Calculated properties

Au3Pd2Sn2 in C2/m, #12
functional: r2SCAN+SOC
remark: doubtful: it includes the strain energy of another functional's geometry
E_f: -0.22 eV atom⁻¹

HfNi2Si3 in C2/m, #12, neutral Hf_i center, simulation box of 48 atoms
functional: r²SCAN
electronic DOS in a window of about ±0.4 eV centered on the Fermi energy: 0.401 states/eV per atom

In7P4Sb3 in P1, #1, neutral Va_P center (site 4 of 4), simulation box of 28 atoms
functional: r²SCAN
calculated ε(lowest unoccupied) − ε(highest occupied): 0.000 eV

Ga3NPSb in P3m1, #156
functional: PET-MAD-S 1.6 (machine-learned potential)
atomic volume: 19.7 Å3/atom

(100) AsSSc surface in P4/nmm, #129, 5.5 Å thick film
functional: r²SCAN
calculated bandgap: 0.00 eV

(100) AlAsGaN surface in Pmn2_1, #31, 13.9 Å thick film
functional: GGA-PBEsol
average nearest-neighbour interatomic distance: 2.041 angstrom
film thickness t from the outermost nuclear positions: 13.45 angstrom
shortest interatomic distance: 1.809 angstrom

(100) LuO3V surface in Pnma, #62, 11.1 Å thick film
functional: GGA-PBEsol
magnetic moment per atom: 0.40 μB/atom

HfN2Ti in I4_1/amd, #141, neutral Va_Ti center, 32-atom host supercell, chemical potentials taken from the elemental phases
functional: GGA-PBEsol
formation enthalpy: 2.92 eV

(010) Al3As4Ga2P surface in Imm2, #44, 8.0 Å thick film
functional: LDA
remark: doubtful: it includes the strain energy of another functional's geometry
E_surf: 0.89 J/m2

Zr3AuC in Cmcm, (110) surface, 6.5 Å film
functional: MACE-MPA-0 (machine-learned potential)
E_surf: 1.90 J/m2

(100) ClFRb surface in I4/mmm, #139, 7.9 Å thick film
functional: HSE06
average nearest-neighbour interatomic distance: 2.351 angstrom
film thickness t from the outermost nuclear positions: 5.926 angstrom
shortest interatomic distance: 2.015 angstrom

VW3Cr2B4 in C2, neutral W vacancy (site 1 of 2), 30-atom cell
functional: GGA-PBEsol
remark: doubtful: it relaxed to a cell whose proportions differ from the given one's by over 8%
electronic DOS in a window of about ±0.4 eV centered on the Fermi energy: 0.483 states/eV per atom

InNTi3 in R-3m, #166, Bi_Ti center, substituted fraction x = 1/21
functional: PET-OMat-S (machine-learned potential)
energy of substitution: 4.15 eV

CaMg4Au2 in P42/mnm, (001) surface, 4.4 Å film
functional: vdW-DF-cx
remark: doubtful: it includes the strain energy of another functional's geometry
E_surf: 1.14 J/m2

kesterite Cu2ZnGeS4 in I-4, Ru substituting for Zn, 1 in 4
functional: r²SCAN
energy of substitution: 2.55 eV

CoCs2O4Si in Cmc2_1, #36
functional: HSE06
calculated widest gap in the density of states around E_F: 4.401 eV
calculated ε(lowest unoccupied) − ε(highest occupied): 4.401 eV
maximum local spin moment: 2.656 μ_B